Computed values

Calculations on orthorhombic WMoRu<sub>6</sub> (Amm2) (ε<sub>biaxial</sub> = -4.5%, strain plane (11-20)) with r2SCAN yield an electronic DOS in a window of about ±0.4 eV centered on the Fermi energy of 0.869 states/eV per atom.

Calculations on orthorhombic LiAl<sub>5</sub>O<sub>8</sub> (Pmna) with MACE-MPA-0 (machine-learned potential) yield an isotropic shear modulus μ (Hill approximation) of 118.6 GPa and a polycrystalline Young's modulus (Hill) of 297.0 GPa.

With PBE, we obtain for trigonal AlBPN (P3m1) a calculated bandgap energy of 1.30 eV.

Calculations on rhombohedral Al<sub>3</sub>In<sub>3</sub>WO<sub>12</sub> (R3) with PBEsol yield a m<sub>h</sub>* (harmonic average over directions) of 6.092 m0.

With r2SCAN+rVV10, we obtain for a sheet of InGaS2 (R3m) (3 layers) a calculated bandgap energy of 1.42 eV.

With PBEsol, we obtain for monoclinic Al<sub>5</sub>CuNi<sub>4</sub> (C2/m) a volume per atom of 12.8 Å^3/atom.

In experiments on CoSe (P63/mmc), the formation enthalpy is -14.6 kcal/mol (298 K). Calculations on CoSe (P63/mmc) with PBEsol yield a formation energy of -0.22 eV per atom.

Calculations on an aluminum atom occupying an iron lattice site in filled skutterudite LaFe<sub>4</sub>P<sub>12</sub> (25% Al doping) with PBE yield an a-axis length of 7.948 Å, a mean dopant-site bond length (CN = 6) of 2.472 Å and a per-atom volume change ΔV/V<sub>0</sub> of 4.859 %.